## clean Ru(0001), surface Ru atom (bonded to H and 9 Ru; 0.1 Å below the adsorbate-free surface's top heavy atom) beside the adsorbed product of the step Ta(NMe2)5 → Ta(NMe2)4* + NMe2*, surface coverage 0.99 nm⁻²
r²SCAN on r²SCAN+rVV10 geometries results
remark: the product may have lower forms
Bader charge of Ru (ground state): 0.00 e
Bader charge of Ru (with the core hole, counting its charge): -0.28 e